Simulation summary

a-Ga-Zn-O (cation ratio Ga:Zn = 5:1), O atom (bonded to 3 Ga; 3.33 Å from the defect) at interstitial H (charge -1; as a hydroxyl; nearest metals Ga at 2.4 Å, Ga at 2.5 Å, Ga at 2.6 Å, Ga at 2.6 Å and Ga at 2.9 Å); r²SCAN (remark: not checked against measurements; a learned potential made the glass; metals trap two of the electrons; includes a lasting rearrangement of the glass; without the cell's charged background, about 0.2 eV higher per unit of positive charge; with the core hole its sign may differ); initial-state O 1s core-level shift (CLS) from the mean O binding energy in the defect-free film: 0.29 eV; O 1s BE shift (initial state only, same atom, defective minus pristine): 0.17 eV
amorphous Ga-Zn oxide (Ga:Zn = 1:5), O atom (bonded to 2 Ga and 2 Zn; to 2 Ga and 1 Zn without the defect; 2.33 Å from the defect) at an O vacancy holding two H (charge +2; as one H on metal and a hydroxyl; the missing O was bonded to 1 Ga and 3 Zn; nearest metals Ga at 1.8 Å, Zn at 1.9 Å, Zn at 2.5 Å, Ga at 3.2 Å and Zn at 3.2 Å); r²SCAN (remark: not checked against measurements; a learned potential made the glass; without the cell's charged background, about 0.2 eV higher per unit of positive charge; with the core hole its sign may differ); initial-state O 1s core-level shift (CLS) from the mean O binding energy in the defect-free film: 0.20 eV; O 1s BE shift (initial state only, same atom, defective minus pristine): 0.29 eV
hydroxylated ($\bar{1}$11) surface of monoclinic ZrO$_2$ with 4.5 bridging OH groups per nm², C atom (in C6H18N3Zr; bonded to 3 H and N; one of 6 alike) of the adsorbed product of the step O-H* + Zr(NMe2)4 → O-Zr(NMe2)3* + HNMe2, coverage 0.75 × 10¹⁴ cm⁻²; HSE06 ΔSCF on r2SCAN+rVV10 geometries (remark: not checked against measurements; the product may have lower forms); shift in C 1s binding energy from C bonded to 3 H and N in gas-phase Zr(NMe2)4 (mean over 8 atoms): -0.79 eV
monoclinic HfO$_2$ (P2$_1$/c, monoclinic), sulfur dopant on an oxygen site neighboring a barium dopant on a hafnium site, charge +1, spin 1/2, on the O site with 3 Hf at a mean 2.08 Å, about C1 symmetry, nucleus: Hf with 7 O at 2.09 to 2.27 Å and 1 S at 2.54 Å, 2.54 Å from the atom with the most spin; DD-PBE0 on HSE06 geometries (remark: this charge is never the stable one; the isotropic part lacks core polarization); Hf-177 isotropic HFCC: -6.34 MHz; ¹⁷⁷Hf anisotropic hyperfine parameter b (A∥ = a + 2b): 0.34 MHz
interstitial hydrogen near the interface between amorphous Al$_2$O$_3$ and the underlying amorphous SiO$_2$, amorphous Al$_2$O$_3$ layer, 1.5 Å away from interface 1, bonded to 1 oxygen when the charge is +1 and to 2 aluminum when it is -1; HSE06 (remark: one site in one model; its depth differs with its charge); total spin magnetic moment (q = +1): 0.00 μB; shortest bond length of the H atom, to O, charge state +1: 0.983 Å; q$_{IAO}$(H), charge state +1: 0.38 e
hydroxylated β-Ga$_2$O$_3$(010) with 5.8 μ1-OH and 5.8 μ-OH per nm², etch step *Ga + *OH + HCl(g) + H2O(g) → *Ga-Cl + H2O(g) + H2O(g) (HCl turning OH into H2O, with H2O as the proton's relay), lateral cell size: 1.37 nm²; rev-vdW-DF2//r2SCAN+rVV10 (remark: not checked against measurements); pre-reaction coadsorption energy of the two molecules (negative values indicate binding): -1.12 eV; net energy change from isolated reactants to isolated products: -0.02 eV; rxn energy (sep. reactants → sep. products, best site found): -0.56 eV; energy of reaction from infinitely separated reactants to surface-bound products prior to desorption: -1.84 eV
aqueous cleavage of the Si-O bond of Si(CH3)3-OH (a cluster model of a low-k organosilicate) by OH⁻, associative attack at 1 molar etchant, with 3 more water molecules included explicitly; ωB97M-V/SMD//B3LYP-D4 (remark: this method missed its lab check); Gibbs free energy barrier at 25 °C (largest rise from the reactants or any preceding minimum): 75.2 kJ mol⁻¹; log10 of the reaction rate per bond in 1/s from the Eyring equation at 25 °C with 1 M etchant: -0.4; log10 of the bimolecular Eyring rate constant per bond (L mol⁻¹ s⁻¹, 25 °C, dilute limit): -0.4
wurtzite AlN (P63mc), Be on Al's site next to Y on Al's site, in its lowest form at each charge; DD-r2SCAN (remark: not checked against measurements); V$_{rel}$ (q = 0): 7.2 Å3; rate of change of formation energy with (001) in-plane biaxial tensile strain at charge 0: -174 meV/%; dE_f/dε for uniaxial stress ∥ [100] (ε > 0 in tension, q = 0, min. over orientations): -89 meV/%; strain derivative of the defect formation energy for uniaxial stress along [100] (tensile strain positive), charge state 0, maximum over defect orientations: -38 meV/%
SiH$_4$ adsorbed on Si-terminated CoSi$_2$(111) precovered with 0.7 iPr-dad per nm², 1.49 nm² cell, iPr-dad: 1,4-diisopropyl-1,4-diazabutadiene; RPBE//rev-vdW-DF2 (remark: the same calculation in rev-vdW-DF2 missed its lab check on clean surfaces; the clean surface's cell may differ in width); change in adsorption energy relative to the clean surface (positive = weaker binding): 0.01 eV
alpha-Al$_2$O$_3$ (R$\bar{3}$c, rhombohedral), vacant aluminum site neighboring a zinc dopant on an aluminum site, most stable configuration of each charge state; HSE06 (remark: the pair may not be bound; not checked against measurements); V$_{rel}$ (q = -3, E$_F$ = VBM): 12.4 Å3; ΔV$_{rel}$ (q = -3, E$_F$ = E$_C$): -12.2 Å3
Si$_3$H$_8$* + F* → SiH$_3$SiH$_2$SiH$_2$* + HF* on Si-terminated Mo$_3$Si(110) with a F precoverage of 14.8 per nm², periodic surface cell of 1.35 square nanometres; rev-vdW-DF2 (remark: this method missed its lab check on clean surfaces' barriers; the layer has a lower arrangement that the search missed; the barrier may be too high, as the path starts above the reactants' lowest state; the surface itself rearranges; the layer rearranges into a higher form than its reference, and a lower one may exist; may include a further rebuilding of the surface; it binds differently on the clean surface); change in transition-state energy from the clean surface, with both energies relative to the gas: 3.06 eV
hydroxylated TiO$_2$ (anatase) (001), 4.7 terminal OH/nm^2, reaction O-TiF3* + H2O → O-TiF2(OH)* + HF (co-reactant's ligand exchange; following O-H* + TiF4 → O-TiF3* + HF; the grafted Ti is bonded to one O and one OH of the surface), 1.28 nm² simulation cell; transition-state theory on RPBE//r2SCAN+rVV10 (remark: r2SCAN+rVV10 missed its lab check on barriers); log10(rate/s⁻¹) per free site from the gas at 1 Torr, 100 °C: -6.9; log10(rate/s⁻¹) per free site from the gas at 1 Torr, 200 °C: -5.1; log10(rate/s⁻¹) per free site from the gas at 1 Torr, 300 °C: -4.0; log10(rate/s⁻¹) per free site from the gas at 1 Torr, 400 °C: -3.2
aqueous [Bi(CH3N5)2(OH)2(H2O)]⁺, roughly square pyramidal, singlet, ligand bound by 2 ring N, protonated at ring N ×2; ligand, in any protonation state: 5-aminotetrazolate; B3LYP-D4/C-PCM with no outer waters; length of the O–H bond to the most positive H atom: 0.970 Å; zero-point energy: 471.3 kJ mol⁻¹; ligancy of Bi: 5
O vacancy near the interface between amorphous Al$_2$O$_3$ and monolayer WSe$_2$, Al$_2$O$_3$ on top, 4.3 Å from interface 2 on the amorphous Al$_2$O$_3$ side, site bound to 3 Al, Fermi energy at the valence band edge of the WSe$_2$ monolayer, chemical potential from molecular O$_2$; r2SCAN+rVV10 (remark: one site in one model; not checked against measurements); formation energy for a defect charge of +1: 5.28 eV; formation energy for a defect charge of 0: 6.47 eV
4H-SiC, interstitial oxygen neighboring a titanium dopant on a silicon site, 4H polytype, charge -1, spin 1/2, on the quasi-cubic site of Si, about Cs symmetry, nucleus: Si with 4 C at 1.87 to 1.89 Å, 5.21 Å from the atom with the most spin; HSE06 (remark: this charge is never the stable one; sensitive to the k-mesh); atomic spin population (Voronoi partitioning): 0.006 electrons; net s-electron spin within the atom's projector augmented-wave sphere: 0.001 electrons; integrated p spin density inside the atomic PAW sphere: 0.001 electrons; d contribution to the site's PAW-sphere spin magnetisation: 0.001 electrons
interstitial O in amorphous In-Ga oxide (In:Ga = 2:1), at a site where it rests at charge 0 as a peroxide ion, with O bonded to Ga at 2.14 Å, In at 2.24 Å, In at 2.44 Å, and O bonded to Ga at 2.05 Å, In at 2.23 Å, In at 2.40 Å, In at 2.63 Å; HISS (remark: a learned potential made the glass; not checked against measurements, and a related check on crystals missed; a single hole may be bound too weakly; one site in one model; a lower form of another sort isn't counted); (0/-) defect level below the bottom of the conduction band: 1.61 eV; (0/-) defect level above the top of the valence band: 1.86 eV
reaction SiH$_3$Cl* → SiH$_2$Cl* + H* on Ni/Si-terminated NiSi(111) precovered with 1.9 (Cp) per nm², periodic surface cell of 1.54 square nanometres; harmonic transition-state theory on rev-vdW-DF2 (remark: this method missed its lab check on clean surfaces' barriers; the surface itself rearranges); log10 of the backward rate constant in site⁻¹ s⁻¹ at 300 °C and unit coverages: 0.3; log10 of the reactive sticking coefficient at 300 °C, neglecting site blocking by the layer: -1.4
orthorhombic MgZnO$_2$ (Pmc2$_1$, orthorhombic), aluminum dopant on a zinc site, alloy with ordered site occupancies; HSE06 + a hydrogenic model with r2SCAN's band mass (remark: the host's gap may be too narrow; this method missed its lab check); (+/0) defect level above the top of the valence band: 3.78 eV; (+/0) defect level below the bottom of the conduction band: 0.08 eV
tetragonal Al$_2$SbAs (P$\bar{4}$m2, tetragonal), interstitial carbon, alloy with ordered site occupancies; r2SCAN+rVV10 (remark: the spin is unsure; a lower state may be missing); unpaired electron count at charge +1: 1; unpaired electron count at charge 0: 0.0; unpaired electron count at charge -1: 1; C local moment for q = +1 (PAW sphere): 0.29 μB; C local moment for q = -1 (PAW sphere): 0.32 μB
otherwise bare GaP(110) surface, reaction PH3(g) + Cl* → PH2* + HCl(g) (exchange with a surface group; the molecule's H atom bonds to the surface group's Cl atom, and the rest of the molecule stays on the surface) at a surface Ga atom, H adsorbed on a neighboring P atom, simulation cell of 1.25 nm²; r2SCAN+rVV10 (remark: not checked against measurements; the barrier may be largely the molecule's release from another site; the saddle may be that of another motion); forward barrier from the adsorbed state: 1.74 eV; E(TS) − E(separated reactants): 0.58 eV; E(TS) − E(adsorbed products): 0.04 eV; overall kinetic barrier (largest E$_{later}$ − E$_{earlier}$ over all pairs of states, counting desorption): 2.15 eV
vitreous Hf$_2$Si$_2$O$_5$N$_2$, reaction Si-O + HCl → Si-Cl + H-O of one molecule with one Si-O bond, attack at Si with 4 O nearest neighbors, breaking a typical 1.62 Å bond to O, which has 1 Si and 2 Hf neighbors and bond angles of 125° and 126° with that bond; r2SCAN on r2SCAN+rVV10 geometries (remark: the same calculation in r2SCAN+rVV10 missed its lab check on reaction energies; a learned potential made the glass; other bonds change too; the search is unsure in glasses with a metal; the molecule falls apart with no barrier; the attacked bond doesn't fully break); net reaction energy E$_{rxn}$ (reference: molecule in vacuum and empty glass matrix, negative values favorable): 2.95 eV
fluorinated wurtzite ZnO(10$\bar{1}$0) with 11.9 F per nm², S atom (bonded to H and C, and to Zn of the surface) of intact adsorbed EtSH, coverage 0.75 × 10¹⁴ cm⁻²; PBEsol ΔSCF on r2SCAN+rVV10 geometries (remark: its lab check passed, but had no case like this; the surface is metastable, as it has a lower form; a bond of the surface opens); S 2p3/2 core ionization energy (relative to the vacuum level of the surface with no adsorbate, calibrated using one experimental peak): 170.73 eV
isolated Y adatom on Pt(100); transition-state theory on PBEsol with r2SCAN+rVV10's prefactor (remark: the same calculation in r2SCAN+rVV10 missed its lab check on barriers); jump rate per path along the easiest diffusion direction at 25 °C: 0.0029 s⁻¹; jump rate per path along the easiest diffusion direction at 100 °C: 2.9 s⁻¹; jump rate per path along the easiest diffusion direction at 250 °C: 7700 s⁻¹; jump rate per path along the easiest diffusion direction at 400 °C: 610000 s⁻¹
substitutional Ga on the As site near the interface of HfO$_2$ on GaAs(110), interface 1 (HfO$_2$ on the upper (110) face of GaAs), 5.2 Å into GaAs, bonded to 4 Ga; HSE06 (remark: one site in one model; this method missed its lab check; includes rebonding); optical (vertical) defect level for charge 0 → -1, referenced to the valence band edge of GaAs: 1.17 eV; E$_{relax}$ after vertical transition (0 → -1): 0.70 eV; optical (vertical) defect level for charge -1 → 0, referenced to the valence band edge of GaAs: 0.13 eV; E$_{relax}$ after vertical transition (-1 → 0): 0.34 eV; mass-weighted displacement ΔQ between charge states 0 and -1: 6.6 amu^½ Å